Crystal	Symmetry	System	Functional	Remark	Result
TaTiAl6	P-6m2	neutral Vac_Al (site 2 of 2), 24-atom supercell	PBEsol	-	average DOS within approximately ±0.4 eV of the Fermi level 0.540 states/eV per atom
ordered Ta0.75Nb0.25	Fm-3m	-	WC	doubtful: it includes the strain energy of another functional's geometry	enthalpy of mixing ΔH_mix with respect to pure Im-3m niobium and Im-3m tantalum -0.444 meV per atom
Na4Fe3ZnAs4	Pmm2	-	PET-OMat-S (machine-learned potential)	-	VRH shear modulus G 22.52 GPa; polycrystalline Young's modulus (Hill) 56.61 GPa; Poisson's ratio νH in the Hill approximation 0.257
TiMoSi4	F222	-	PBE	-	formation energy -0.50 eV per atom